First-principles data

formula; theory; remark; result
sample of GaAs with 10^19.85 Mg and 10^18.8 Te dopant atoms per cubic centimeter that was grown at 1000 °C (anion share 0.65, hydrogen pressure 10^−1 bar) before annealing at 475 °C; VASP (PBEsol); in holes, at the solubility limit; log10 of the doping limit per cubic centimeter 20.00
NbC/(AlN)_11/GaN structure at ε = −0.2% with In in atomic plane 2 of the channel; our DFT code (PBE); planes in order from the GaN; "2DEG sheet density 18.1 10¹²/cm²; ⟨ΦB⟩ 2.00 eV; minimum nitride-plane buckling 0.58 Å; 2D electron gas depth 3.84 Å; subband splitting ΔE 0.833 eV"